Calculated properties

Task: estimate the DFT-PBEsol result for nickel on the boron site in c-BN (neutral charge state, spin magnetic moment 3 μ_B) (remark: its small supercell probably lowers the symmetry; from a small supercell, whose images affect the defect strongly).
Answer: Ni–N distance to the 4 nearest N neighbors 1.78 Å and radial force constant k_r between Ni and each of its 4 nearest N neighbours 19.0 eV/Å²

Q: What does transition-state theory on r2SCAN+rVV10 give for the reaction [C4H8O]H* + Ru(EtCp)2 → [C4H8O]Ru(EtCp)* + EtCpH (Ru(EtCp)2 = bis(ethylcyclopentadienyl)ruthenium) at a full inhibitor layer of butanal (bound by butanal + H* → C4H9O*; 3.0 per nm²), less one molecule per cell, on hydroxylated monoclinic ZrO2(-111) with 4.5 bridging OH nm⁻² (1.33 nm² supercell, gas pressure 10 Pa) (remark: not checked against measurements; an unconfirmed saddle; with estimated vibrations)?
A: The log10 A (s⁻¹), reaction from the adsorbed state, 250 °C is 12.5 and the log10 of the surface reaction rate constant relative to the adsorbed state, k in s⁻¹, T = 250 °C is -12.9.

Task: estimate the PBEsol on rescaled r2SCAN geometries result for an unsupported (111) film with a thickness of 1.11 nm, made of Ir (Fm-3m) (5 atomic planes, ordered array of 7.8 O adatoms per nm² on the upper surface) (remark: this method missed its lab check on elements' work functions).
Answer: (Φ_top + Φ_bottom)/2 5.79 eV

Task: estimate the DFT-PBEsol result for a triangular 6-atom Ru island on the (0001) surface of Ru (P63/mmc) (unreconstructed, one layer high on the crystal's own sites, 6×6 cell, bounded by B steps (triangular microfacets)).
Answer: electron work function 4.76 eV

Task: estimate the r2SCAN+rVV10 result for the reaction Ge-H* + SiH2Cl2 → Ge-SiH2Cl* + HCl on 2×1 reconstruction of the Si0.5Ge0.5 (100) surface terminated with one hydrogen per dimerized atom (lateral cell area: 1.22 nm²) (remark: this method missed its lab check on barriers; one random arrangement of the alloy).
Answer: activation energy from the adsorbed state 1.70 eV and ΔE_TS (vs. separated reactants) 1.40 eV

Q: What does DFT-PBEsol give for an interstitial boron atom in 2H-AlN (charge state +1)?
A: The minimum boron–nitrogen separation r_min is 1.30 Å, the B–N stretching force constant for the nearest N atom is 57.1 eV/Å², the minimum boron–aluminum separation r_min is 1.98 Å, the B–Al stretching force constant for the nearest Al atom is 14.4 eV/Å², the boron–aluminum separation for the 2nd through 4th closest neighboring aluminum atoms is 2.41 Å and the B–Al stretching force constant for the 2nd to 4th nearest Al atoms is 3.3 eV/Å².

Q: What does DFT (r2SCAN) give for Cl on O's site next to N on O's site in α-Al2O3 (R-3c) (charge +2, atom: N with 1 Cl at 1.80 Å and 4 Al at 1.98 to 2.23 Å, part of the defect)?
A: The ground-state Bader charge of N is -1.36 e.

Q: What does LAK on r2SCAN geometries give for an O atom (bonded to 1 In, 1 Ga and 1 Zn; 3.48 Å from the defect) at interstitial H (charge -1; as H on metal; nearest metals Zn at 1.6 Å, Ga at 1.8 Å, In at 3.0 Å, Zn at 3.5 Å and In at 3.5 Å) in amorphous multicomponent oxide with In, Ga and Zn cations in a mole ratio of 2:1:2 (remark: such values missed their lab check; a learned potential made the glass; usually not the lowest form at this charge; includes a lasting rearrangement of the glass)?
A: The oxygen-17 quadrupolar coupling C_Q is 2.67 MHz.

Task: estimate the RPBE//r2SCAN+rVV10 result for the reaction Y(HCOO)* + 2 F* → Y vacancy + YF2(HCOO)(g) at a top Y atom (originally bonded to 3 O and 3 F) on fluorinated (111) surface of cubic bixbyite Y2O3, 3.1 F atoms/nm² (lateral cell area of 1.94 nm²) (remark: not checked against measurements; a state may be metastable).
Answer: energy to desorb the etch product 5.30 eV

Q: What does ωB97M-V//ωB97X-D3(BJ) give for gaseous SiMe3(OiPr) (name: isopropoxytrimethylsilane) (remark: not checked against measurements)?
A: The vertical ionisation energy (VIE) is 9.56 eV and the adiabatic ionisation potential (AIP) is 9.08 eV.

Q: What does r2SCAN + Boltzmann transport with a constant relaxation time give for Al2Zn2La (I4/mmm) (after r2SCAN structural relaxation) (remark: this method missed its lab check on Hall coefficients for a constant mean free path; a component's sign depends on the scattering that is assumed)?
A: The ordinary R_H (B ∥ a, B → 0, 295 K) is 4.78 ×10⁻¹⁰ m³/C, the R_H (ordinary, B → 0, B ∥ c, T = 295 K, negative if electron-like) is -0.075 ×10⁻¹⁰ m³/C and the low-field ordinary Hall constant at 295 K, averaged over field directions (positive if hole-like) is 3.16 ×10⁻¹⁰ m³/C.

Task: estimate the r2SCAN-D4/SMD//B3LYP-D4 result for Si-O bond breaking (Hf silicate cluster: Si(OH)3-OHf(OH)3, etching species: OH⁻, solvent: water) (microsolvated by 3 extra waters, 1 mol/L etchant, associative route) (remark: this method missed its lab check; the metal has fewer neighbors than in many solids, so may react far more easily than its film; the metal may hold too few waters; forms with a further bridge, which can be much lower, were left out).
Answer: Gibbs free energy of activation ΔG‡ at 25 °C for the greatest climb from the reactants or any previously reached minimum 82.0 kJ mol⁻¹ and log10 k (Eyring, per bond, k in s⁻¹, 25 °C, 1 M etchant) -1.6

Q: What does rev-vdW-DF2 give for MoO2Br* → MoO2* + Br* on Mo(321)?
A: The Mo-Br bond length in the transition state (breaking bond) is 3.00 Å, the magnitude of the TS imaginary frequency with the slab atoms held fixed is 38 cm-1, the net charge on the adsorbate at the saddle point (Bader partitioning) is -2.03 e and the change in forward activation energy on including zero-point energy is -0.01 eV.

Q: What does RPBE-D3//r2SCAN+rVV10 give for Hf(NMe2)4 adsorbed on a free monolayer of WS2 (coverage 0.72 per nm², intact) (remark: not checked against measurements)?
A: The E_slab+ads − E_slab − E_ads,free is -0.86 eV.

Q: What does transition-state theory on optB88-vdW//r2SCAN+rVV10 give for the reaction [C4H9O3P]H* + Ru(EtCp)2 → [C4H9O3P]Ru(EtCp)* + EtCpH (Ru(EtCp)2 = bis(ethylcyclopentadienyl)ruthenium) at a full inhibitor layer of butylphosphonic acid (bound by BuPO3H2 + H* → PC4H10O3* + H2; 5.1 per nm²), less one molecule per cell, on H-passivated Si(100)-2×1 with each dimer atom bonded to one H (1.18 nm² supercell, gas pressure 10 Pa) (remark: not checked against measurements; a higher saddle may lie on the way; with estimated vibrations)?
A: The log10 of the net rate per site in s⁻¹ at 150 °C, ignoring competing reactions is -39.0, the log10 of the net rate per site in s⁻¹ at 250 °C, ignoring competing reactions is -32.2 and the log10 of the net rate per site in s⁻¹ at 350 °C, ignoring competing reactions is -27.6.

Q: What does transition-state theory with Eckart tunneling on ωB97M-V//ωB97X-D3(BJ) give for the gas-phase protolysis Pt(MeCp)(CH3)3 + HI → Pt(CH3)3I + MeCpH (MeCpH: 1-methylcyclopentadiene) (remark: this method missed its lab check on rates)?
A: The log10(k_∞/cm³ molecule⁻¹ s⁻¹) at 100 °C is -23.9, the log10(k_∞/cm³ molecule⁻¹ s⁻¹) at 200 °C is -21.8, the log10(k_∞/cm³ molecule⁻¹ s⁻¹) at 300 °C is -20.4 and the log10(k_∞/cm³ molecule⁻¹ s⁻¹) at 400 °C is -19.4.

Task: estimate the HSE06 + transition-state theory with r2SCAN prefactors result for an O vacancy in amorphous In-Ga-Zn oxide (In:Ga:Zn = 1:2:1) (mean over samples) (remark: a learned potential made the glass; not checked against measurements).
Answer: E_a of defect diffusion in charge state +2, 100–400 °C 1.52 eV

Task: estimate the HSE06 on r2SCAN geometries result for an O atom (neighbours Zn at 2.06 Å (which has 4 O), In at 2.11 Å (5 O), In at 2.12 Å (5 O), In at 2.40 Å (6 O); 3.09 Å from the defect) at an O vacancy (charge +1; the missing O was bonded to 3 In and 1 Zn; nearest metals In at 2.1 Å, Zn at 2.2 Å, In at 2.3 Å, In at 2.5 Å and Ga at 3.3 Å) in amorphous In-Ga-Zn oxide (In:Ga:Zn = 2:1:1) (remark: a learned potential made the glass; it may ionize in a larger cell; this form is never the stable one in HSE06).
Answer: integrated s spin density within the atom's PAW sphere 0.007 electrons and p spin population ρ_p inside the atom's PAW sphere 0.036 electrons

Task: estimate the PBEsol ΔSCF on r2SCAN+rVV10 geometries result for a C atom (bonded to 2 H, O and C) of intact adsorbed EtOH on bare monoclinic HfO2(001) (coverage 0.95 per nm²) (remark: not checked against measurements; the surface is metastable, as it has a lower form; at best metastable, as a reacted form is lower).
Answer: core-level C 1s binding-energy shift (relative to C bonded to 2 H, O and C in gaseous EtOH) 0.15 eV

Q: What does PBEsol + Boltzmann transport give for Cu-terminated θ-CuAl2(211) with a flat, clean surface (cleaved so that the top layer lies 0.21 Å above the next layer, (Al), 1×1 cell) (remark: the same calculation in r2SCAN missed its lab check on pure metals)?
A: The drift-momentum loss fraction 1 − p on electron scattering (specular = 0) is 0.851, the (ρ_film − ρ_0)·t/2 for a thick film with two identical surfaces, averaged over current directions is 12.02 μΩ cm nm, the Δρ·d per surface, thick-film limit, I ∥ [1-1-1] is 11.91 μΩ cm nm, the added resistivity times thickness per surface of a thick film (current perpendicular to [1-1-1]) is 12.12 μΩ cm nm, the surface diffuseness 1 − p of the unrelaxed structure (0 = fully specular) is 0.804 and the resistivity increase due to surface scattering times film thickness, per surface, for thick films with specularity set to zero is 14.13 μΩ cm nm.

Task: estimate the DFT-PBEsol result for W on Mo's site in alpha-MoSi2 (I4/mmm) (remark: not checked against measurements).
Answer: relaxation volume 0.3 Å3, formation energy sensitivity to equibiaxial tensile strain in the (001) plane, ∂E_form/∂ε -10 meV/% and ∂E_form/∂ε for [100] uniaxial loading with free lateral relaxation, tensile strain positive -4 meV/%

Task: estimate the HSE06 on r2SCAN+rVV10 geometries result for Ti-doped polar orthorhombic HfO2 (Pca2₁) with Ti on 12.5% of cation sites ((001) film, 0% epitaxial strain, one Hf28Ti4O64 SQS supercell) (remark: not checked against measurements).
Answer: calculated band gap (counting any defect levels) 4.59 eV

Q: What does hybrid DFT (HSE06) give for an interstitial nickel atom in AlIn3As4 (P-43m) (atomically ordered alloy) (remark: a lower state may be missing; spin-orbit coupling matters here, and is left out; less sure for a partly filled d or f shell; this method missed its lab check)?
A: The (0/+) CTL above the VBM is 0.97 eV and the (0/+) CTL below the CBM is 0.07 eV.

Q: What does DFT (r2SCAN) give for an In atom (with a share of the trapped electrons; neighbours O at 2.16, 2.19, 2.22, 2.25 and 2.43 Å; nearest metal In at 3.01 Å; 2.09 Å from the defect) at an O vacancy (charge 0; the missing O was bonded to 3 In; nearest metals In at 1.4 Å, In at 2.1 Å, In at 2.2 Å, In at 3.2 Å and In at 3.6 Å) in amorphous In-Ga-Zn oxide (In:Ga:Zn = 10:1:1) (remark: not checked against measurements; a learned potential made the glass; with the core hole its sign may differ)?
A: The initial-state In 1s binding energy relative to the average for indium in the defect-free film is 0.40 eV and the In 1s binding energy shift without final-state effects, relative to the same atom in the absence of the defect is 0.45 eV.

Q: What does rev-vdW-DF2 give for the band of the Si-H stretch of SiH bonded to two Ge and Si (one mode per cell) at the reacting site after the step Si2H6(g) → Si2H5* + H* (at the two atoms of one dimer (bare Si and bare Si)) on clean Si0.25Ge0.75(001)-2×1 (lateral cell size 2.5 nm²) (remark: the product may have lower forms)?
A: The harmonic vibrational wavenumber ν̃ is 2065 cm-1.

Q: What does DFT (r2SCAN) give for phosphorus on the carbon site adjacent to an interstitial nitrogen atom in 4H-SiC (4H polytype, 0 charge state, C site with 4 Si neighbors at 1.88–1.90 Å)?
A: The Bader effective charge of an individual Si atom at a distance of 2.6 Å from the defect center is 2.82 e, the Bader effective charge of an individual Si atom at a distance of 3.1 Å from the defect center is 2.68 e, the Bader effective charge of an individual Si atom at a distance of 3.3 Å from the defect center is 2.67 e, the Bader effective charge of an individual C atom at a distance of 3.5 Å from the defect center is -2.75 e, the Bader effective charge of an individual Si atom at a distance of 3.7 Å from the defect center is 2.75 e and the Bader effective charge of an individual C atom at a distance of 3.8 Å from the defect center is -2.73 e.

Task: estimate the LAK on r2SCAN geometries result for an H atom (of a hydroxyl; nearest O at 0.990 and 1.85 Å; its O has In at 2.18 Å (which has 5 O), In at 2.20 Å (5 O), Zn at 2.45 Å (4 O)) at an O vacancy holding two H (charge +2; as one H on metal and a hydroxyl; the missing O was bonded to 2 In and 2 Ga; nearest metals Ga at 1.8 Å, In at 2.0 Å, Ga at 2.4 Å, In at 2.6 Å and In at 3.7 Å) in a-InGaZnO4 obtained at a quenching rate of 270 K ps⁻¹ (remark: such values missed their lab check, which had only other elements; a learned potential made the glass).
Answer: ²H quadrupole coupling constant C_Q 0.221 MHz and EFG asymmetry parameter η 0.02

Q: What does scalar-relativistic r2SCAN give for an isolated neutral S–Hg atom pair (lowest state found, head-on (180° c.m. scattering), c.m. energies) (remark: not checked against measurements)?
A: The distance of closest approach at 1000 eV is 0.604 Å and the distance of closest approach at 3000 eV is 0.4232 Å.

Task: estimate the r2SCAN + T-matrix and Boltzmann transport result for oxygen on the phosphorus site in c-BP (charge-neutral, 1 unpaired spin) (remark: this method missed its lab check; leaves out scattering by the defect's spin or reorientation).
Answer: lattice thermal conductivity at 300 K for a defect concentration of 1 × 10¹⁷ cm⁻³ 472 W m-1 K-1, lattice thermal conductivity at 300 K for a defect concentration of 1 × 10¹⁸ cm⁻³ 466 W m-1 K-1, κ_L at 300 K with 1 × 10¹⁹ defects/cm³ 416 W m-1 K-1, 300 K lattice thermal conductivity at a defect density of 1E20 cm-3 241 W m-1 K-1 and κ_lat(300 K) at a defect concentration of 1×10²¹ cm⁻³ 84.8 W m-1 K-1

Q: What does LAK on r2SCAN geometries give for an O atom (bonded to 2 In and 1 Zn; to 3 In and 1 Zn without the defect; 3.03 Å from the defect) at an O vacancy holding one H (charge -1; as H on metal; the missing O was bonded to 2 In and 1 Zn; nearest metals In at 1.6 Å, In at 1.8 Å, Zn at 2.3 Å, In at 3.2 Å and In at 3.3 Å) in amorphous ternary oxide containing indium and zinc in a mole ratio of 1 to 1 (remark: such values missed their lab check; a learned potential made the glass; the structure isn't a minimum in HSE06; it may ionize in a larger cell; metals trap two of the electrons, and in HSE06 such forms are almost never as stable as charge +1)?
A: The oxygen-17 quadrupolar coupling C_Q is 3.02 MHz.

Q: What does DFT (r2SCAN) give for Cu on Al's site in MgAl2O4 spinel (Fd-3m) (remark: the spin is unsure)?
A: The N_unpaired (q = +2) is 0.0, the N_unpaired (q = +1) is 1, the N_unpaired (q = 0) is 2, the N_unpaired (q = -1) is 1, the N_unpaired (q = -2) is 0.0 and the m_loc(Cu), q = +1, PAW-sphere projection is 0.43 Bohr magnetons.

Q: What does PBEsol ΔSCF on HSE06 geometries give for an O atom (bonded to 2 Si at 1.64 Å with an angle of 142°; 4.1 Å from the defect's centre; 0.1 Å into the Si from the interface) at a Si dangling bond (backed by three Si) (charge +1; 1.0 Å into the Si from the interface) in a stack of HfSiO4/Si(001) stack (remark: atoms' shifts narrowly missed their lab check; one small model of the interface; includes this model's interface dipole)?
A: The O 1s chemical shift from the average binding energy in the bulk-like region of the amorphous HfSiO4 in the absence of the defect is -0.21 eV, the initial-state term of the O 1s XPS chemical shift, measured from the mean peak position within the amorphous HfSiO4 layer of the model without the defect is 0.50 eV and the core-hole screening part of the oxygen 1s XPS peak shift from the mean position inside the defect-free amorphous HfSiO4 layer is -0.71 eV.